Calculated properties

Within DFT-r2SCAN, Ti<sub>2</sub>CuGa<sub>3</sub> in Cm, #8 is found to have a (ρλ)_max (worst transport axis) of 44.8 ×10⁻¹⁶ Ω m².
CaLaSb4 in Cmmm was studied in r2SCAN+rVV10, where its (ρλ)_max (worst transport axis) equals 170 ×10⁻¹⁶ Ω m².
Within DFT-r2SCAN, HfZn3 in Cmcm is found to have a (ρλ)_max (worst transport axis) of 20.2 ×10⁻¹⁶ Ω m².
Within DFT-r2SCAN, LaPd4ZnAl2 in R-3m is found to have a (ρλ)_max (worst transport axis) of 19.8 ×10⁻¹⁶ Ω m².
Within DFT-r2SCAN, La<sub>3</sub>MgRh in C2/m, #12 is found to have a (ρλ)_max (worst transport axis) of 30.4 ×10⁻¹⁶ Ω m².
La<sub>2</sub>Ni<sub>6</sub>AlSi in C2/m, #12 was studied in DFT-r2SCAN, where its (ρλ)_max (worst transport axis) equals 22.6 ×10⁻¹⁶ Ω m².
Pt<sub>6</sub>Cu<sub>5</sub>Si in Cmmm, #65 was studied in DFT-r2SCAN, where its (ρλ)_max (worst transport axis) equals 12.6 ×10⁻¹⁶ Ω m².
BiIn<sub>4</sub>SnSe<sub>8</sub> in R3m, #160 was studied in r2SCAN+rVV10, where its (ρλ)_max (worst transport axis) equals 61.6 ×10⁻¹⁶ Ω m².
Within DFT-r2SCAN, La<sub>3</sub>Ag<sub>4</sub>Sn<sub>4</sub> in Immm, #71 is found to have a (ρλ)_max (worst transport axis) of 58.2 ×10⁻¹⁶ Ω m².
Within DFT-r2SCAN, ScMgIn<sub>6</sub> in P4/mmm, #123 is found to have a (ρλ)_max (worst transport axis) of 10.8 ×10⁻¹⁶ Ω m².
Pd2AcSr in Amm2 was studied in DFT-r2SCAN, where its (ρλ)_max (worst transport axis) equals 21.2 ×10⁻¹⁶ Ω m².
LaPd<sub>2</sub>Sn in P6<sub>3</sub>/mmc, #194 was studied in DFT-r2SCAN, where its (ρλ)_max (worst transport axis) equals 15.0 ×10⁻¹⁶ Ω m².
Au<sub>8</sub>Zn in I4/mmm, #139 was studied in DFT-r2SCAN, where its (ρλ)_max (worst transport axis) equals 10.2 ×10⁻¹⁶ Ω m².
FeRu<sub>6</sub>P<sub>4</sub> in P-6m2, #187 was studied in DFT-r2SCAN, where its (ρλ)_max (worst transport axis) equals 47.4 ×10⁻¹⁶ Ω m².
Within DFT-r2SCAN, Ca<sub>3</sub>Cu<sub>2</sub>Sn<sub>3</sub> in C2/m, #12 is found to have a (ρλ)_max (worst transport axis) of 41.8 ×10⁻¹⁶ Ω m².
TiAs<sub>2</sub> in Pnnm, #58 was studied in DFT-r2SCAN, where its (ρλ)_max (worst transport axis) equals 115 ×10⁻¹⁶ Ω m².
ScZr<sub>2</sub>Si<sub>2</sub> in P4/mbm, #127 was studied in DFT-r2SCAN, where its (ρλ)_max (worst transport axis) equals 23.7 ×10⁻¹⁶ Ω m² and its current spin polarisation P equals 22 %.
Sc<sub>2</sub>HfRh<sub>5</sub>Si<sub>2</sub> in P4/mbm, #127 was studied in DFT-r2SCAN, where its (ρλ)_max (worst transport axis) equals 69.6 ×10⁻¹⁶ Ω m².
CaLa<sub>3</sub>Pt<sub>8</sub> in R3m, #160 was studied in DFT-r2SCAN, where its (ρλ)_max (worst transport axis) equals 19.7 ×10⁻¹⁶ Ω m².
dyscrasite (Ag<sub>3</sub>Sb) in Pmm2, #25 was studied in DFT-r2SCAN, where its (ρλ)_max (worst transport axis) equals 16.2 ×10⁻¹⁶ Ω m².
Within DFT-r2SCAN, Ti<sub>3</sub>NiO in Cmcm, #63 is found to have a (ρλ)_max (worst transport axis) of 16.9 ×10⁻¹⁶ Ω m².
Ce2UOs3 in R-3m was studied in DFT-r2SCAN, where its (ρλ)_max (worst transport axis) equals 21.7 ×10⁻¹⁶ Ω m².
Within DFT-r2SCAN, Li<sub>5</sub>Cu<sub>4</sub>P<sub>6</sub> in Immm, #71 is found to have a (ρλ)_max (worst transport axis) of 24.2 ×10⁻¹⁶ Ω m².
HfAu3 in I4/mmm was studied in DFT-r2SCAN, where its (ρλ)_max (worst transport axis) equals 16.4 ×10⁻¹⁶ Ω m².
ScMg<sub>3</sub>Cu<sub>8</sub> in P3m1, #156 was studied in DFT-r2SCAN, where its (ρλ)_max (worst transport axis) equals 19.9 ×10⁻¹⁶ Ω m².
Within DFT-r2SCAN, MoNi<sub>2</sub>Pt<sub>2</sub> in C2/m, #12 is found to have a (ρλ)_max (worst transport axis) of 15.9 ×10⁻¹⁶ Ω m².
Mg<sub>3</sub>Pt<sub>2</sub>Ga<sub>3</sub> in Cmcm, #63 was studied in DFT-r2SCAN, where its (ρλ)_max (worst transport axis) equals 21.3 ×10⁻¹⁶ Ω m².
Ca<sub>6</sub>AuGa<sub>5</sub> in Cmmm, #65 was studied in DFT-r2SCAN, where its (ρλ)_max (worst transport axis) equals 16.7 ×10⁻¹⁶ Ω m².
Within DFT-r2SCAN, MgFe<sub>6</sub>Ge<sub>4</sub> in R-3m, #166 is found to have a (ρλ)_max (worst transport axis) of 70.1 ×10⁻¹⁶ Ω m².
Ni<sub>5</sub>Te in C2/m, #12 was studied in DFT-r2SCAN, where its (ρλ)_max (worst transport axis) equals 18.3 ×10⁻¹⁶ Ω m².
Within DFT-r2SCAN, MgAg<sub>6</sub>Au<sub>5</sub> in C2/m, #12 is found to have a (ρλ)_max (worst transport axis) of 12.7 ×10⁻¹⁶ Ω m².
MnFeGa in I4mm was studied in DFT-r2SCAN, where its (ρλ)_max (worst transport axis) equals 12.2 ×10⁻¹⁶ Ω m² and its current spin polarisation P equals 87 %.